Calculated properties

[PBE] TiCd (P4/nmm), Pb substituting for Cd, 25% Pb: density of electronic states g(E) within roughly 0.4 eV on either side of the Fermi level = 0.719 states/eV per atom
[PBE] As1 Cu1 Si1 Zr1 (P4/nmm), Hf dopant on a Zr site, 1-in-8 replacement: density of electronic states g(E) within roughly 0.4 eV on either side of the Fermi level = 0.197 states/eV per atom
[AM05] Co3 Ni1 Si8 (Cmmm): density of electronic states g(E) within roughly 0.4 eV on either side of the Fermi level = 0.255 states/eV per atom
[PBE+D3(BJ)] Mo1 Nb1 Se8 W2 (Pmm2), neutral O in an interstitial position, 24-atom host supercell: density of electronic states g(E) within roughly 0.4 eV on either side of the Fermi level = 0.088 states/eV per atom
[GFN1-xTB (tight binding)] Pt4SSe6Te (P3m1), As substituting for Se (site 3 of 6), 1 in 24: density of electronic states g(E) within roughly 0.4 eV on either side of the Fermi level = 0.351 states/eV per atom
[PBE] Co3 Mn3 Sn2 (Amm2), Ti dopant on a Mn site (site 1 of 2), dopant: Ti, 16.7%: density of electronic states g(E) within roughly 0.4 eV on either side of the Fermi level = 1.046 states/eV per atom, spin polarisation near the Fermi level = -34.81 %, net spin magnetization integrated over the cell = 20.53 μ_B, maximum local spin moment = 2.682 μ_B
[SCAN] Mo1 Ta1 Te4 (P-6m2): density of electronic states g(E) within roughly 0.4 eV on either side of the Fermi level = 0.415 states/eV per atom
[GFN1-xTB (tight binding)] C1 Ge1 Si2 (R3m), neutral antisite Si on the Ge sublattice (site 1 of 2), 32-atom host supercell: density of electronic states g(E) within roughly 0.4 eV on either side of the Fermi level = 0.100 states/eV per atom
[PBE] orthorhombic PtSi (Pnma), neutral Pt vacancy, 32-atom cell: density of electronic states g(E) within roughly 0.4 eV on either side of the Fermi level = 0.253 states/eV per atom
[PBE+D3] InAl3C3 (P-6m2), N substituting for C (4-fold site), 16.7% N: density of electronic states g(E) within roughly 0.4 eV on either side of the Fermi level = 0.230 states/eV per atom
[r²SCAN+rVV10] S2 Se1 Sn2 Te1 (P3m1), Ga dopant on a Sn site (next to 3 S and 3 Te), 25% Ga-doped, at a (0001) biaxial strain of +1% (ordered structure's axes): density of electronic states g(E) within roughly 0.4 eV on either side of the Fermi level = 0.225 states/eV per atom
[r2SCAN] nickel cobalt sulfide (NiCo2S4) (I41/amd): density of electronic states g(E) within roughly 0.4 eV on either side of the Fermi level = 0.517 states/eV per atom